First-principles data

delafossite LaCuO2, oxygen self-interstitial (O_i)
functional: r2SCAN
O binding energy (one added atom): 0.86 eV
relaxation volume of one O interstitial: 1.2 Å^3
change in the cell's net magnetic moment due to a single oxygen interstitial: 2 μ_B
magnitude of the volume change on inserting one O atom: 1.2 Å^3

ZrPtAu in Pnma, oxygen in an interstitial position (O_i)
functional: r2SCAN
O binding energy (one added atom): 1.21 eV
relaxation volume of one O interstitial: 9.9 Å^3
change in the cell's net magnetic moment due to a single oxygen interstitial: 0.00 μ_B

Cs10Cd2O7 in P-1, oxygen self-interstitial (O_i)
functional: r2SCAN
O binding energy (one added atom): 1.14 eV
relaxation volume of one O interstitial: 11.2 Å^3
change in the cell's net magnetic moment due to a single oxygen interstitial: 0.00 μ_B

SrCu2O2 in I41/amd, oxygen self-interstitial (O_i)
functional: r2SCAN
O binding energy (one added atom): 0.63 eV
relaxation volume of one O interstitial: 20.0 Å^3
change in the cell's net magnetic moment due to a single oxygen interstitial: 2 μ_B

NaSr2GdO4 in Cmmm, oxygen self-interstitial (O_i)
functional: r2SCAN
O binding energy (one added atom): -0.05 eV
relaxation volume of one O interstitial: 9.5 Å^3
change in the cell's net magnetic moment due to a single oxygen interstitial: 0.00 μ_B

Na9Li19Si7O28 in P1, oxygen self-interstitial (O_i)
functional: r2SCAN
O binding energy (one added atom): 0.08 eV
relaxation volume of one O interstitial: 11.6 Å^3
change in the cell's net magnetic moment due to a single oxygen interstitial: 0.00 μ_B

LuCu2InO4 in R-3m, oxygen self-interstitial (O_i)
functional: r2SCAN
O binding energy (one added atom): 0.86 eV
relaxation volume of one O interstitial: 1.1 Å^3
change in the cell's net magnetic moment due to a single oxygen interstitial: 2 μ_B
magnitude of the volume change on inserting one O atom: 1.1 Å^3

SCBO (SrCu2(BO3)2) in I4/mcm, oxygen self-interstitial (O_i)
functional: r2SCAN
O binding energy (one added atom): -0.73 eV
relaxation volume of one O interstitial: -4.2 Å^3
change in the cell's net magnetic moment due to a single oxygen interstitial: 2 μ_B
magnitude of the volume change on inserting one O atom: 4.2 Å^3